DFT results

We ran DD-PBE0 on HSE06 geometries on the vacancy–Sn complex (V_Ga–Sn_Ga) in wurtzite gallium nitride (charge +1, spin 3/2, about Cs symmetry, nucleus: Ga with 4 N at 1.93 to 1.95 Å, 1.93 Å from the atom with the most spin, mean of 2 alike, the lower in isotropic coupling's size of 2 such) (remark: the ground state is unsure; the isotropic part lacks core polarization) and found that its ⁶⁹Ga isotropic hyperfine coupling is -33.5 MHz and its dipolar hyperfine coupling T(⁶⁹Ga) (A∥ = A_iso + 2T) is 0.28 MHz.